Calculated properties

Ba4Mg2RhCu (P-6m2), neutral Cu vacancy, 32-atom cell, from the pure elements | DFT (PBEsol) (remark: doubtful) | E_form: 0.36 eV
HfNbZn2 (P4/mmm), neutral Hf vacancy, 32-atom cell, from the pure elements | vdW-DF-C09 (remark: doubtful: it includes the strain energy of another functional's geometry) | E_form: 3.25 eV